DFT results

Compound, Space group, Method, Result
SrScSi4, Pbam, r2SCAN meta-GGA, enthalpy of formation -0.4 eV per atom
Pd₈Ga, #139, r2SCAN meta-GGA, "colour parameter L* 85; CIE a* 1; CIELAB b* (+ yellow, − blue) 4; C* (CIELAB color) 4"
CrZn₃, #139, r2SCAN meta-GGA, DOS at the Fermi level 0.32 per eV per atom
Ta₂NiSe₆, #12, r2SCAN+rVV10, 3d orbital population per Ni atom (occupied states) 8.8; barycentre of the filled part of the Ni 3d band referenced to the Fermi energy -1.92 eV; 5d orbital population per Ta atom (occupied states) 3.8; 4p orbital population per Se atom (occupied states) 4.4; barycentre of the filled part of the Se 4p band referenced to the Fermi energy -3.35 eV